formula, symmetry, functional, DFT bandgap shift ΔEg on going to the rocksalt phase [eV], volume difference of the rock-salt polymorph relative to the original structure [%]
zinc blende LiI, -, the relaxation of a second structure type (r²SCAN), -0.06, -17.2
PdH (palladium hydride), #216, the relaxation of a second structure type (r²SCAN+rVV10), 0.00, -7.3